First-principles data

formula	symmetry	system	theory	remark	result
Fe₃Se	No. 63	-	r²SCAN	-	theoretical density 7.258 g/cm³; average distance from each atom to its closest neighbor 2.436 Å; unit cell dimension a 3.172 Å; unit-cell edge length b 10.26 Å; unit-cell parameter c 6.934 Å; average distance from the Fe site to its first coordination shell 2.663 Å
SrMgTe₂	No. 166	-	MACE-MPA-0 (machine-learned potential)	-	wavenumber of the lowest-lying optical phonon at the Brillouin zone centre (negative if imaginary) 74.28 cm^-1
CsRbCd₂Bi₂	No. 99	-	MACE-MPA-0 (machine-learned potential)	-	cell volume per atom 39.4 Å³/atom
LiPS	P21/m	-	HSE06	doubtful: it includes the strain energy of another functional's geometry	E_f -0.71 eV per atom
Ga₃BiSeTe₅	No. 8	-	rVV10	-	cell volume per atom 31.8 Å³/atom
SnPb₃Se₂Te₂	No. 42	-	rSCAN	-	computed Eg^dir 0.243 eV
ordered PbS₀.₅Te₀.₅	No. 166	-	r²SCAN	-	unit cell dimension a 4.422 Å; unit-cell parameter c 43.25 Å; theoretical density 7.810 g/cm³; average distance from each atom to its closest neighbor 3.099 Å
AuNCO	No. 63	using the AgNCO cell parameters	PBE0	-	computed Eg^dir 2.529 eV
Li₃WO₃F₃	No. 146	-	HSE06	-	cell volume per atom 10.4 Å³/atom
Ba₂Br₅	No. 72	-	r2SCAN+SOC	-	N(E) within ~0.4 eV of EF 0.202 states/eV per atom
Cs₃AgBr₂	No. 139	-	HSE06	-	cell volume per atom 52.3 Å³/atom
L12 Ni₃Si	-	-1% [110] uniaxial strain	r²SCAN	without LO-TO splitting	ω_max(Γ) 345 cm^-1
Pb₃STe₂	No. 12	-	PET-OMat-S (machine-learned potential)	-	cell volume per atom 32.4 Å³/atom
Cu2HgBrCl2I	P1	-0.8% biaxial strain in the (001) plane	optB88-vdW	-	computed Eg^dir 0.432 eV
MgY2Au	P4/mmm	-	HSE06	-	cell volume per atom 25.0 Å³/atom
BaAg₂SiTe₄	No. 23	-	r²SCAN	doubtful: the gap is so narrow that the bands may be crossed or inverted	computed Eg^dir 0.039 eV
MgGa₂Zn₂	No. 139	-	PBEsol	-	wavenumber of the lowest-lying optical phonon at the Brillouin zone centre (negative if imaginary) 76.04 cm^-1
Ga₂Si	No. 12	-	PBEsol	-	N(E) within ~0.2 eV of EF 0.371 states/eV per atom; orientationally averaged unscreened plasma frequency 11.43 eV; ⟨ρλ⟩ (orientational average) 5.787 10⁻¹⁶ Ω m²
ordered Hg₀.₂Zn₀.₈Te	No. 160	-	Stillinger-Weber (force field)	-	wavenumber of the lowest-lying optical phonon at the Brillouin zone centre (negative if imaginary) 27.18 cm^-1
RbCsCaH₄	No. 107	-	OFR2	-	cell volume per atom 21.5 Å³/atom
Ga3AlPSb3	Cm	-	HSE06	-	computed Eg^dir 0.752 eV
Mo₂Ag₂Cu	No. 107	+1.6% [001] uniaxial strain	MACE-MPA-0 (machine-learned potential)	-	cell volume per atom 15.8 Å³/atom
ScZr₂Si	No. 119	-	HSE06	-	computed band gap Eg 0.00 eV
wolframite-type NiMoO₄	-	under biaxial strain of -2% in the (001) plane	HSE06	not the ground state	d_max from Mo to its first coordination shell 2.124 Å; strain perpendicular to the (001) plane 1.548 %